First-principles data

TASK run on interstitial O near the interface of Al2O3 on Ga-terminated GaAs(001), 1.0 Å into the amorphous Al2O3 from interface 2, the lower cation-terminated (001) face of GaAs against Al2O3, bonded to 1 Al + 2 Ga at charge +2, bonded to 1 Al + 2 Ga at charge -2 (remark: one site in one model; includes a wider rearrangement of the stack; the defect moves or rebonds away from this site; not converged with the cell's size; its depth differs with its charge; the same calculation in HSE06 missed its lab check) finished: trap energy ET − EV for the +2/0 transition, with respect to the GaAs valence band = 0.06 eV
HISS + transition-state theory with a kT/h prefactor run on a Ge dangling bond (backed by two Si and one Ge) near the interface of SiO2 on relaxed Si0.25Ge0.75(001), 1.4 Å into the Si0.25Ge0.75 from interface 1, total charge 0, reaction: Ge-H → bare Ge + H in a nearby bond (remark: one path at one site in one model; more than one step, with one saddle converged; the same calculation in HSE06 missed its lab check) finished: log10(kf/s⁻¹) with zero-point energy correction at 125 °C = -17.9, log10(kf/s⁻¹) with zero-point energy correction at 400 °C = -5.1, log10(k_rev/s⁻¹) with zero-point energy correction at 125 °C = 3.8, log10(k_rev/s⁻¹) with zero-point energy correction at 400 °C = 7.8
r2SCAN+rVV10 run on shorted metal-ferroelectric-metal structure of Pca2_1 Hf0.5Zr0.5O2(111) with Ru(0001) as top and bottom electrodes, 6 cation planes thick, ordered alloy, hcp Ru strained to fit the film, abrupt single-domain model, polarization counted from cubic fluorite, with Ta in place of the metal of the electrode's first plane at its top interface, polarized toward the top interface, at the interface that the polarization points away from (remark: not checked against measurements; the film became distorted at an interface) finished: interfacial separation (outermost film cations to first electrode plane) = 2.86 Å, Δz_buckling (first electrode layer) = 0.14 Å, σ_Bader (electrode half next to the interface) = 1.19 e/nm², average Bader charge per O atom in the film's outermost O layer = -1.25 e, maximum height of the film's O atoms above its outermost cation plane = 0.94 Å
BEEF-vdW on rev-vdW-DF2 geometries run on bare wurtzite ZnO(10-10), ordered monolayer of the amine C8H19N (R-NH2 → RNH2*, R = octyl), 4.47 molecules per nm², 3 per cell (remark: not checked against measurements) finished: monolayer formation energy per molecule from the uncoated substrate and the vapor (negative values favorable) = -1.43 eV
DD-r2SCAN run on monoclinic HfO2 (P21/c), La on Hf's site next to a vacancy of O, in its lowest form at each charge (remark: the supercell may bias an open shell's anisotropy; not checked against measurements) finished: lowest eigenvalue of the elastic dipole tensor in charge state 0 (positive for lattice expansion) = 3.8 eV, intermediate eigenvalue of the elastic dipole tensor in charge state 0 (positive for lattice expansion) = 13.0 eV, P1 in the 0 charge state (elastic dipole principal values ordered P1 ≥ P2 ≥ P3, positive for dilatation of the crystal) = 18.0 eV
r2SCAN with a full core hole run on a-InGaZnO (In:Ga:Zn = 2:1:3), O atom (of a hydroxyl; neighbours Zn at 1.97 Å (which has 4 O), Zn at 1.97 Å (4 O), Zn at 2.10 Å (4 O); H at 0.986 Å; 0.99 Å from the defect) at interstitial H (charge +1; as a hydroxyl; nearest metals Zn at 2.4 Å, Zn at 2.5 Å, Zn at 2.6 Å, Ga at 2.9 Å and Zn at 3.2 Å), 1 eV broadening, energies calibrated against the measured ZnO peak (remark: such values missed their lab check; a learned potential made the glass; includes a lasting rearrangement of the glass) finished: leading-edge position of the O K-edge XAS at σ_abs = 0.25 Mb = 534.24 eV, intensity-weighted mean energy of the O K-edge absorption (528–548 eV) = 539.51 eV, E_peak of the O K-edge absorption (single peak) = 537.1 eV
ωB97M(2) with measured sublimation enthalpies and rev-vdW-DF2's formation energy of the solid run on reaction 3/2 [Al(N(CH3)2)3]2(g) + 2 Ni(CO)4(g) → Ni2Al3(s) + 9 CH3NCH2(g) + 8 CO(g) + 9/2 H2(g) (remark: the same calculation in ωB97M-V missed its lab check) finished: reaction enthalpy at 298 K = 20.64 eV
HSE run on 1T-HfS2, Mo_{Hf} (remark: less sure for a partly filled d or f shell) finished: charge-state transition level (+1/0) referenced to the VBM = 0.27 eV, charge-state transition level (+1/0) under the CBM = 1.59 eV
r²SCAN run on HfZrO4 (Pc), La on Hf's site next to Y on Hf's site, polar orthorhombic phase, Hf and Zr in alternate (001) planes, charge 0 (remark: such values missed their lab check) finished: initial-state O 1s core-level binding energy shift relative to the pristine crystal for an atom 2.9 Å from the defect center (higher value of 2 inequivalent site types at that distance) = -0.16 eV, initial-state O 1s core-level shift ΔEB with respect to the perfect crystal for the atom at 3.0 Å from the defect centre = -0.28 eV, initial-state O 1s core-level shift ΔEB with respect to the perfect crystal for the atom at 3.4 Å from the defect centre = 0.24 eV, initial-state O 1s core-level shift ΔEB with respect to the perfect crystal for the atom at 3.5 Å from the defect centre = -0.17 eV, initial-state O 1s core-level shift ΔEB with respect to the perfect crystal for the atom at 3.8 Å from the defect centre = -0.12 eV, initial-state O 1s core-level shift ΔEB with respect to the perfect crystal for the atom at 3.9 Å from the defect centre = -0.09 eV
HSE run on CaF2 (Fm-3m), Ga on Ca's site (remark: a charge may not be stable; the host's gap may be too narrow; this method missed its lab check) finished: charge-state transition level (-1/-3) referenced to the VBM = 9.37 eV, charge-state transition level (-1/-3) under the CBM = 0.07 eV, charge-state transition level (-3/-4) referenced to the VBM = 9.40 eV, charge-state transition level (-3/-4) under the CBM = 0.05 eV
r2SCAN molecular dynamics run on clean (111)-oriented copper surface, one impact of a neutral 50 eV Ar atom, projectile launched 75° from the normal, aimed to miss one top-layer copper atom by 1.68 Å and another by 0.98 Å, 0 K substrate, depths taken from the highest host atom, negative above it (remark: one trajectory, not a mean) finished: E_kin of the projectile at 25.9 fs = 49.81 eV, E_kin of the projectile at 30.1 fs = 49.70 eV, E_kin of the projectile at 59.7 fs = 47.17 eV, E_kin of the projectile at 74.4 fs = 44.76 eV, E_kin of the projectile at 85.8 fs = 46.62 eV, E_kin of the projectile at 115.9 fs = 47.80 eV
GGA-PBEsol run on hydroxylated m-ZrO2(001) with 7.5 bridging OH/nm², band of the Zr-O stretch of OH bonded to two Zr (mixed with the bend of OH bonded to two Zr; one mode per cell) at the reacting site after the step O-H* + MoO2Cl2 → O-MoO2Cl* + HCl, simulation cell of 1.1 nm² (remark: such values missed their lab check in r2SCAN+rVV10; the product may have lower forms; less sure, as it couples to atoms that were held) finished: ν̃_harm = 504 1/cm
r2SCAN+rVV10 run on clean Si(001)-(2×1) under +3.0% biaxial strain, reaction C (second layer) + Si (top layer) → C (top layer) + Si (second layer) (direct exchange between the top two layers; the two bonded atoms swap places directly, with no adatom or vacancy to help), surface supercell of 2.51 nm² (remark: a bare dimer is flat rather than buckled in some state; a structure isn't fully relaxed; its electronic state is in doubt; on this stretched face a flat dimer may be lower; the reference surface relaxed to a lower form; the surface rearranged as it relaxed) finished: ZPVE correction to the activation barrier = -0.01 eV
DFT-LDA run on polar orthorhombic (Pca21) HfO2 with Gd on 6.25% of the cation sites and compensating vacancies on 1.56% of the O sites, clamped to the polar phase's (111) plane at -1% biaxial strain, in its own lowest orientation, one quasi-random Hf30Gd2O63 cell (remark: not checked against measurements) finished: ΔE vs. polar Pca21 film = 0.0 meV per formula unit
HSE run on cubic Y2O3, (Zr_{Y} + F_{O}) complex, charge +1, spin 1/2, on the Y site with 6 O at a mean 2.28 Å, about C1 symmetry, nucleus: F with 3 Y at 2.29 to 2.42 Å, part of the defect, 2.81 Å from the atom with the most spin (remark: in a test radical the isotropic part was over 25% off the all-electron value) finished: a_iso(¹⁹F) = 141 MHz, anisotropic ¹⁹F hyperfine constant b (A∥ = a + 2b) = 12.4 MHz
LAK on r2SCAN geometries run on a-InGaZnO (In:Ga:Zn = 4:1:1), O atom (bonded to 4 In; to 3 In without the defect; 3.75 Å from the defect) at interstitial H (charge +1; as a hydroxyl; nearest metals Ga at 2.7 Å, Ga at 2.7 Å, In at 2.8 Å, In at 2.8 Å and In at 3.0 Å) (remark: such values missed their lab check; a learned potential made the glass; the sign means little, as η is near 1) finished: ¹⁷O QCC (C_Q) = -1.88 MHz
r²SCAN run on zinc blende Si0.5Ge0.5, (O_{i} + Ga_{Si}) complex, an ordered alloy, charge -1, Cs symmetry, local vibrational mode: the 2nd highest of 3 finished: Δω_harm (¹⁶O → ¹⁸O at the defect O) = -11.4 1/cm, ²⁸Si→³⁰Si isotope shift of the harmonic frequency for one Si atom 1.61 Å from the defect's O = -6.9 1/cm
rev-vdW-DF2 run on amorphous InGaZnO4 with 6.9 OH/nm², band of the Ga-O stretch of OH bonded to two Ga (the higher in wavenumber of 2 such; one mode per cell) at the reacting site after the step O-GaMe2* + H2O → O-GaMe(OH)* + CH4 (earlier: GaMe3 binds at O-H and loses Me as CH4), simulation cell of 1.2 nm² (remark: one small patch, and a learned potential made the glass; the product may have lower forms) finished: mean length of the bonds involved in the stretch = 1.929 Å
r2SCAN ΔSCF run on amorphous In-Zn oxide (In:Zn = 2:1), In atom (neighbours O at 2.11, 2.13, 2.21, 2.25, 2.28 and 2.28 Å; nearest metal In at 3.26 Å; 2.57 Å from the defect) at interstitial H (charge +1; as a hydroxyl; nearest metals Zn at 2.5 Å, In at 2.6 Å, In at 2.6 Å, Zn at 2.7 Å and In at 2.8 Å) (remark: not checked against measurements; a learned potential made the glass; without the cell's charged background, about 0.2 eV higher per unit of positive charge) finished: ΔBE(In 3d) relative to the In mean in the defect-free film = -0.02 eV
r2SCAN on HSE06 geometries run on tetragonal SrTiO3, Ni_{Ti}, charge -2, spin 1, about C4h symmetry, nucleus: Ti with 6 O at 1.82 to 2.05 Å, 3.85 Å from the atom with the most spin, mean of 6 alike (remark: some of the distortion may be the host's own) finished: Voronoi atomic spin population ρ = 0.011 electrons
r2SCAN+rVV10 run on SiH2(NEt2)2 adsorbed on fluorinated rutile SnO2(110), with 4.7 terminal F and 4.7 bridging F per nm², undissociated, 0.58 molecules/nm² (remark: not checked against measurements; the gap nearly closes, so it's sensitive to the cell and method; depends on the slab's thickness; at best metastable, as a reacted form is lower in r2SCAN+rVV10) finished: adsorbate binding energy Eb (more negative = stronger binding) = -1.70 eV
PBEsol ΔSCF on r2SCAN geometries run on hafnon (HfSiO4), (H_{i} + V_{O}) complex, charge +1, atom: Hf with 7 O at 2.02 to 2.27 Å and 1 H at 2.31 Å, 2.3 Å from the defect (remark: such values missed their lab check, which had only other elements; the H fills the vacancy; the frozen core may make Hf's shifts 10 to 20% too large) finished: Hf 4f core-electron binding energy shift (ΔCEBE) relative to the pristine lattice = 0.51 eV
harmonic transition-state theory on RPBE//rev-vdW-DF2 run on loss of one F atom from adsorbed SiF(CH3)2 to the Pt(111) surface, leaving Si(CH3)2* and F* finished: 200 °C forward rate constant, log10(k/s⁻¹) = -4.6, 300 °C forward rate constant, log10(k/s⁻¹) = -1.6, 400 °C forward rate constant, log10(k/s⁻¹) = 0.6, log10 of the backward rate constant in site⁻¹ s⁻¹ at 300 °C and unit coverages = 11.0
ωB97X-D3(BJ) run on gas-phase hydride-for-chloride exchange Cp2MoH2 + SiCl4 → Cp2MoHCl + SiHCl3 finished: length of the first reactant's molybdenum–hydrogen bond undergoing reaction = 1.67 Å, Mayer bond index for the Mo-H bond that reacts in the first reactant = 0.84, Hirshfeld partial charge on the Mo atom of the first reactant = 0.35 e, second reactant's reacting Si–Cl bond length = 2.02 Å, Mayer bond order in reactant 2 of the Si–Cl bond involved in the reaction = 1.25, Si Hirshfeld charge (reactant 2) = 0.34 e